First-principles data

| Crystal | Space group | Theory | Result |
|---|---|---|---|
| tetragonal Gd2 Mn2 O5 S2 | I4/mmm | r²SCAN | avg. spin mag. moment per Gd (own + induced) 6.99 μ_B; avg. spin mag. moment per Mn (own + induced) 2.75 μ_B |
| tetragonal Ir3 Pd1 Si4 Sr2 | P-4m2 | r²SCAN | density of states at the Fermi level with spin-orbit coupling 0.56 per eV per atom |